Computed values

Compound, System, Method, Remark, Fermi level above the amorphous InGaZnO₄ VBM at which charge states +3 and +1 have equal formation energy [eV]
model 2 of the a-SiO₂/a-InGaZnO₄ interface with a nearby O vacancy and added H, 0.5 Å into the amorphous InGaZnO4 from interface 1, DFT (r2SCAN), one site in one model; one charge is only metastable; the passivant doesn't stay bonded at the defect; includes a wider rearrangement of the stack; the same calculation in HSE06 missed its lab check, 1.52